formula; symmetry; case; functional; result
Nb2Ta3CN4; P3m1; -; r2SCAN meta-GGA; density of states within about 0.2 eV of the Fermi level 0.288 states/eV per atom
Cu4BaAs2; R-3m; (0001) biaxial strain, ε = -0.8%; DFT-LDA; density of states within about 0.2 eV of the Fermi level 0.271 states/eV per atom
ScZr2Mg2; I4/mmm; -; optPBE-vdW; density of states within about 0.2 eV of the Fermi level 0.906 states/eV per atom
Co5Ru3; Cmmm; -; mBEEF; "density of states within about 0.2 eV of the Fermi level 1.010 states/eV per atom; spin polarisation near the Fermi level 1.00 %; largest spin moment on one atom 1.967 μB"
SbPS; P4/nmm; lattice fixed to that of SbPSe; rVV10; density of states within about 0.2 eV of the Fermi level 0.315 states/eV per atom
PbZnCu2Se4; I-42m; -; DFT (PBEsol); density of states within about 0.2 eV of the Fermi level 0.297 states/eV per atom
Cu2Te2Se; C2/m; lattice fixed to that of Ag2Te2Se; r2SCAN meta-GGA; density of states within about 0.2 eV of the Fermi level 0.690 states/eV per atom
In5RhSc; P4/mmm; -; DFT (PBEsol); "density of states within about 0.2 eV of the Fermi level 0.326 states/eV per atom; shear modulus (Hill average) 34.65 GPa; Young's modulus (Hill average) 91.42 GPa; elastic constant C11 138.5 GPa; elastic constant C12 48.08 GPa; elastic constant C13 63.14 GPa"